{"compound": "In2O3-Al2O3-Ga2O3 glass (molar ratio 45:28:27)", "method": "r2SCAN meta-GGA", "remark": "a learned potential made the glass", "DC dielectric constant": 11.875}
{"compound": "Si0.93Ca0.07O0.75N0.78 glass", "method": "r2SCAN meta-GGA", "remark": "a learned potential made the glass", "DC dielectric constant": 6.805}
{"compound": "Si0.72Ca0.28O0.43N0.86 glass", "method": "r2SCAN meta-GGA", "remark": "a learned potential made the glass", "DC dielectric constant": 9.926}
{"compound": "amorphous Al25Zn9Te66 oxide", "method": "r2SCAN meta-GGA", "remark": "a learned potential made the glass", "DC dielectric constant": 16.105}
{"compound": "HfO2–Al2O3–SiO2 glass (47 mol% HfO2, 20.5 mol% Al2O3, 32.5 mol% SiO2)", "method": "r2SCAN meta-GGA", "remark": "a learned potential made the glass", "DC dielectric constant": 10.074}
{"compound": "La2O3–HfO2–Al2O3 glass (59.2 mol% La2O3, 33.3 mol% HfO2, 7.5 mol% Al2O3)", "method": "r2SCAN meta-GGA", "remark": "a learned potential made the glass", "DC dielectric constant": 22.404}
{"compound": "amorphous Ga52Zn27Sn16In5 oxide", "method": "r2SCAN meta-GGA", "remark": "a learned potential made the glass", "DC dielectric constant": 13.126}
{"compound": "Al2O3–HfO2 glass (69.5 mol% Al2O3, 30.5 mol% HfO2)", "method": "r2SCAN meta-GGA", "remark": "a learned potential made the glass", "DC dielectric constant": 10.359}